First-principles data

Calculations on the reaction ZrCl2* + 2 F* → Zr vacancy + ZrF2Cl2(g) at a top Zr atom (originally bonded to 6 F; already out on the surface, 6.4 Å from its lattice site) on fluorinated m-ZrO$_{2}$($\bar{1}$11), F areal density 18.0 × 10¹⁴ cm⁻² (in a rebuilt form of the surface, 1.33 nm² cell) with rev-vdW-DF2//r²SCAN+rVV10 (remark: not checked against measurements; the surface has many rebuilt forms, and lower ones may exist; the surface is metastable, as it has a lower form) yield an etch product desorption energy of 1.94 eV.
Calculations on Ir(C2H4)2(acac) adsorbed on Ir(211) precovered with 6.6 CH3 per nm² (1.82 nm² cell, acac: acetylacetonate) with rev-vdW-DF2 (remark: this method missed its lab check on clean surfaces; it may split as it lands; it binds differently on the clean surface) yield a shift in adsorption energy vs. the clean surface (positive if weaker) of 2.45 eV.